Calculated properties

crystal & symmetry & method & result \\
\hline
hexagonal PdNb4Se8 & P63/mmc & DFT (r2SCAN) & mean Pd Bader volume 16.7 Å³; mean Nb Bader volume 14.2 Å³; mean Se Bader volume 25.0 Å³ \\
YBi3O4Cl4 & Pmm2 & r2SCAN+rVV10 & mean Y Bader volume 13.0 Å³; mean Bi Bader volume 18.2 Å³; mean O Bader volume 11.8 Å³; mean Cl Bader volume 26.1 Å³ \\
rhombohedral ordered YMg1.5Zn1.5 & R3m & DFT (r2SCAN) & mean Y Bader volume 18.0 Å³; mean Mg Bader volume 10.5 Å³; mean Zn Bader volume 32.5 Å³ \\
tetragonal TiW2 & I4/mmm & DFT (r2SCAN) & mean Ti Bader volume 10.0 Å³; mean W Bader volume 18.9 Å³ \\
tetragonal CaNi2Si2 & P4/nmm & DFT (r2SCAN) & mean Ca Bader volume 12.3 Å³; mean Ni Bader volume 15.3 Å³; mean Si Bader volume 15.9 Å³ \\
BaLaAuTe3 & P21/m & r2SCAN+rVV10 & mean Ba Bader volume 28.6 Å³; mean La Bader volume 23.0 Å³; mean Au Bader volume 25.6 Å³; mean Te Bader volume 44.1 Å³ \\
tetragonal Ta3Nb4Ru & P4/mmm & DFT (r2SCAN) & mean Ta Bader volume 18.3 Å³; mean Nb Bader volume 16.2 Å³; mean Ru Bader volume 19.6 Å³ \\
orthorhombic Sr3Pt3Zn8 & Immm & DFT (r2SCAN) & mean Sr Bader volume 19.6 Å³; mean Pt Bader volume 26.1 Å³; mean Zn Bader volume 18.9 Å³ \\
Tm2SiO5 & P21/c & DFT (r2SCAN) & mean Tm Bader volume 12.1 Å³; mean Si Bader volume 2.9 Å³; mean O Bader volume 13.9 Å³ \\
Hf4SbAsP2 & P-6m2 & DFT (r2SCAN) & mean Hf Bader volume 14.0 Å³; mean Sb Bader volume 29.9 Å³; mean As Bader volume 25.6 Å³; mean P Bader volume 22.7 Å³ \\
Y3Ga5SnO14 & P321 & DFT (r2SCAN) & mean Y Bader volume 13.0 Å³; mean Ga Bader volume 8.2 Å³; mean Sn Bader volume 9.8 Å³; mean O Bader volume 13.8 Å³ \\
trigonal Ba3CaTi2O8 & P-3m1 & DFT (r2SCAN) & mean Ba Bader volume 24.7 Å³; mean Ca Bader volume 11.0 Å³; mean Ti Bader volume 8.1 Å³; mean O Bader volume 16.5 Å³ \\
tetragonal Pd4Au3In & I4/mmm & DFT (r2SCAN) & mean Pd Bader volume 15.8 Å³; mean Au Bader volume 17.9 Å³; mean In Bader volume 14.5 Å³ \\
triclinic C10H6Cl4CuF2N2 & P-1 & r2SCAN+rVV10 & mean Cu Bader volume 10.8 Å³; mean C Bader volume 9.4 Å³; mean N Bader volume 11.7 Å³; mean H Bader volume 5.7 Å³; mean Cl Bader volume 28.7 Å³; mean F Bader volume 16.3 Å³ \\
tetragonal Y2Zn7Ga & P-4m2 & DFT (r2SCAN) & mean Y Bader volume 16.7 Å³; mean Zn Bader volume 17.8 Å³; mean Ga Bader volume 19.1 Å³ \\
monoclinic Mg2Pd8Al & C2/m & DFT (r2SCAN) & mean Mg Bader volume 5.4 Å³; mean Pd Bader volume 18.4 Å³; mean Al Bader volume 7.2 Å³ \\
tetragonal Mg2ZnMoN4 & I-42m & DFT (r2SCAN) & mean Mg Bader volume 5.3 Å³; mean Zn Bader volume 11.4 Å³; mean Mo Bader volume 11.4 Å³; mean N Bader volume 16.8 Å³ \\
triclinic Zr2ON2 & P1 & DFT (r2SCAN) & mean Zr Bader volume 10.6 Å³; mean O Bader volume 12.6 Å³; mean N Bader volume 13.4 Å³ \\
tetragonal RbCd2GaO4 & I-42m & DFT (r2SCAN) & mean Rb Bader volume 21.2 Å³; mean Cd Bader volume 17.2 Å³; mean Ga Bader volume 8.9 Å³; mean O Bader volume 14.7 Å³ \\
orthorhombic La2CuAg & Pmc21 & DFT (r2SCAN) & mean La Bader volume 26.6 Å³; mean Cu Bader volume 25.1 Å³; mean Ag Bader volume 28.6 Å³ \\
Y4PuSe5 & Immm & DFT (r2SCAN) & mean Y Bader volume 16.2 Å³; mean Pu Bader volume 22.1 Å³; mean Se Bader volume 31.1 Å³ \\
rhombohedral La2NiRh3 & R-3m & DFT (r2SCAN) & mean La Bader volume 19.3 Å³; mean Ni Bader volume 13.9 Å³; mean Rh Bader volume 18.5 Å³ \\
orthorhombic ScTi & Pbcm & DFT (r2SCAN) & mean Sc Bader volume 17.0 Å³; mean Ti Bader volume 26.0 Å³ \\
tetragonal barium diuranate & I41/amd & DFT (r2SCAN) & mean Ba Bader volume 24.9 Å³; mean U Bader volume 14.5 Å³; mean O Bader volume 14.3 Å³ \\